Computed values

crystal, case, method, remark, "log10 θeq of the intact molecule at 250 °C, neglecting reactions"
clean (110) facet of W, "(cyclopentadienyl)trimethoxohafnium adsorbed on a full inhibitor layer of aniline (bound by aniline → C6H6N* + ½ H2; 2.7 per nm²), 1.48 nm² cell, gas at 10 Pa", transition-state theory on r2SCAN+rVV10, not checked against measurements; with estimated vibrations, -6.5
"methylated amorphous SiO2 (a model of SiOCH), with 2.8 Si-CH3 and 1.4 OH per nm², carrying the product of O-H* + Mo(cht)(CO)3 → O-Mo(CO)3(cht·H)*", "H2 adsorbed, 1.45 nm² cell, gas at 10 Pa", transition-state theory on HSE06-D3(BJ)//r2SCAN+rVV10, not checked against measurements; one patch of a glass that a learned potential made; the precursor's own reaction is doubtful; the slab may have a lower form, -7.7